DFT results

Ba3ThSe7 (Imm2) was studied in HSE, where its calculated smallest direct band-gap energy Eg,dir equals 1.78 eV, its calculated SOC-corrected band gap equals 1.72 eV and its calculated smallest direct gap including spin–orbit coupling (SOC) equals 1.74 eV.
Al₅HfMn (P4/mmm) was studied in r²SCAN, where its mean Bader basin volume V_Bader of Hf equals 16.4 Å3, its mean Bader basin volume V_Bader of Mn equals 25.1 Å3 and its mean Bader basin volume V_Bader of Al equals 14.9 Å3.